Crystal & Space group & Functional & Result \\
\hline
HfZr$_{6}$Rh$_{2}$ & C2/m & DFT (r2SCAN) & interband part of Im ε(ω) at a photon energy of 3 eV 14; interband part of Im ε(ω) at a photon energy of 5 eV 11 \\
MnCoAs$_{2}$ & P$\bar{3}$m1 & DFT (r2SCAN) & interband part of Im ε(ω) at a photon energy of 3 eV 10; interband part of Im ε(ω) at a photon energy of 5 eV 10 \\
SrCuIn6 & P4/mmm & DFT (r2SCAN) & interband part of Im ε(ω) at a photon energy of 3 eV 13; interband part of Im ε(ω) at a photon energy of 5 eV 3.0 \\
Y$_{2}$Ir$_{4}$AlSi$_{3}$ & P$\bar{4}$m2 & DFT (r2SCAN) & interband part of Im ε(ω) at a photon energy of 3 eV 10; interband part of Im ε(ω) at a photon energy of 5 eV 7.5 \\
Ca$_{4}$PdAl$_{3}$ & Pmm2 & DFT (r2SCAN) & interband part of Im ε(ω) at a photon energy of 0.5 eV 46; interband part of Im ε(ω) at a photon energy of 0.75 eV 51; interband part of Im ε(ω) at a photon energy of 1 eV 30; interband part of Im ε(ω) at a photon energy of 1.25 eV 20; interband part of Im ε(ω) at a photon energy of 1.5 eV 18; interband part of Im ε(ω) at a photon energy of 2 eV 12 \\
Pd$_{3}$PtIn$_{2}$ & Cmmm & DFT (r2SCAN) & interband part of Im ε(ω) at a photon energy of 3 eV 11; interband part of Im ε(ω) at a photon energy of 5 eV 7.3 \\
Ti2MnPt & Fm-3m & DFT (r2SCAN) & interband part of Im ε(ω) at a photon energy of 3 eV 12; interband part of Im ε(ω) at a photon energy of 5 eV 11 \\
ZrTi$_{2}$Ga$_{5}$ & I4/mmm & DFT (r2SCAN) & interband part of Im ε(ω) at a photon energy of 3 eV 21; interband part of Im ε(ω) at a photon energy of 5 eV 14 \\